Calculated properties

r2SCAN predicts that a (100) slab of MgV$_2$O$_6$ (No. 38) (half a layer of VO termination above 2 O) has a γ$_{surf}$ of 0.57 J m⁻².
r2SCAN predicts that the (0001) surface of Ca2PtZn6 (P-3m1) (ending in 3 Zn over Ca) has a γ$_{surf}$ of 1.04 J m⁻².
r2SCAN predicts that a (01-12) slab of KCu$_4$As$_2$ (No. 166) (half a layer of K termination above Cu) has a γ$_{surf}$ of 0.77 J m⁻².
r2SCAN gives a (001) slab of ordered Hf$_{0.2}$Zr$_{0.8}$C (No. 139) (ZrC termination above ZrC and HfC) a γ$_{surf}$ of 1.71 J m⁻².
r2SCAN predicts that a (11-20) slab of wurtzite CuH (CuH termination above CuH) has a γ$_{surf}$ of 0.52 J m⁻².
r2SCAN predicts that a (100) slab of α-CaZn$_2$(PO$_4$)$_2$ (3 O termination above ZnO) has a γ$_{surf}$ of 0.78 J m⁻².
r2SCAN gives the (100) surface of MgPt5P (P4/mmm) (ending in half a plane of MgPt2 over Pt3P) a γ$_{surf}$ of 2.13 J m⁻².
r2SCAN gives a (102) slab of chalcopyrite Ga$_{0.5}$Al$_{0.5}$As (GaAlAs$_2$ termination above GaAlAs$_2$) a γ$_{surf}$ of 0.79 J m⁻².
r2SCAN gives a (001) slab of LaPtSn$_3$ (No. 65) (half a layer of LaSn termination above PtSn$_2$) a γ$_{surf}$ of 1.03 J m⁻².
r2SCAN+rVV10 gives a (010) slab of Rb$_2$TeSe$_2$ (No. 36) (Rb termination above Rb and 2 Se) a γ$_{surf}$ of 0.31 J m⁻².
r2SCAN predicts that a (10-10) slab of La$_3$AlTiS$_7$ (No. 173) (S termination above S and La) has a γ$_{surf}$ of 0.77 J m⁻².
r2SCAN gives a (0001) slab of LiRuF$_6$ (No. 148) (half a layer of Li termination above 3 F) a γ$_{surf}$ of 0.26 J m⁻².